Crystal	Case	Method	Ionisation energy [eV]
ordered W0.5Mo0.5Te2	two-dimensional structure, uniaxially strained in-plane by +0.75%, normal to a shortest lattice vector	GGA-PBEsol	4.85